Computed values

Q: What does mBEEF give for the neutral As vacancy (site 1 of 2) in orthorhombic In2Al2PAs3 in #38 (32-atom supercell, elemental reference states) (remark: doubtful: it includes the strain energy of another functional's geometry)?
A: The E_form is 3.51 eV.